formula	space group	functional	result
Gd2 Ir1 O2 Os1 P2	No. 115	r²SCAN	N(E<sub>F</sub>) with SOC 0.14 per eV per atom
La3 Ni1	No. 62	r²SCAN	V/N 30.5 Å³/atom
Ir3 V1	No. 221	r²SCAN	K<sub>0</sub> 349 GPa
Ba3 Sb4 Sn2	No. 15	r2SCAN with spin–orbit coupling	spin splitting ΔE<sub>VB</sub> 0.00 meV; valence-band spin-splitting coefficient α 0.00 eV Å; spin splitting of the conduction band 0.00 meV; linear spin-splitting coefficient of the conduction band 0.00 eV Å
Y2Pd3AuAl4	P-4m2	r²SCAN	worst-axis resistivity scaling figure of merit ρ<sub>0</sub> × λ 16.0 ×10⁻¹⁶ Ω m²
I4 O12 Pb1 Pd1	No. 1	r²SCAN	heat of formation -0.45 eV/atom
ordered InSb<sub>0.75</sub>P<sub>0.25</sub>	No. 25	r2SCAN+rVV10	interband part of Im ε(ω) at a photon energy of 3 eV 11; interband part of Im ε(ω) at a photon energy of 5 eV 10
Au3 Ba2 Ga4 Pd1	No. 115	r²SCAN	K<sub>0</sub> 70 GPa
CaCuZn2	R3m	r²SCAN	average Bader charge of Ca 1.40 e; average Bader charge of Cu -0.65 e; average Bader charge of Zn -0.38 e
Al1 Rh4 Sc2 Zn1	No. 123	r²SCAN	reflectance (λ = 450 nm) 43 %; reflectance (λ = 550 nm) 46 %; reflectance (λ = 633 nm) 61 %; reflectance (λ = 650 nm) 60 %
BaNi4Si12	Im-3	r²SCAN	unscreened Drude plasma energy 3.31 eV; lowest plasmon energy ħω_pl 18.22 eV; plasmonic figure of merit −ε′/ε″ at 633 nm 0.09; percentage of solar radiation absorbed by an opaque slab 36 %; daylight transmission at 10 nm thickness 18 %; absorptive part ε<sub>2</sub> of the interband dielectric function averaged from 800 to 2500 nm 59
AsO2	Pc	r2SCAN+rVV10	CBM effective mass 1.40 m_e
La2Ni2Sn	P4/mbm	r²SCAN	N(E<sub>F</sub>) with SOC 0.62 per eV per atom
ordered Sr<sub>0.5</sub>Ca<sub>2.5</sub>Cd<sub>2</sub>	No. 123	r²SCAN	worst-axis resistivity scaling figure of merit ρ<sub>0</sub> × λ 17.7 ×10⁻¹⁶ Ω m²
Rh1 Te3 Y4	No. 13	HSE06	calculated band gap 0.00 eV
Co1 Ga1 Ta1	No. 187	r²SCAN	occupation n_5d per Ta atom 4.1; mean energy of the filled tantalum 5d states measured from the Fermi level -2.55 eV; occupation n_3d per Co atom 7.8; mean energy of the filled cobalt 3d states measured from the Fermi level -1.92 eV; occupation n_4s per Ga atom 1.1; mean energy of the filled gallium 4s states measured from the Fermi level -7.40 eV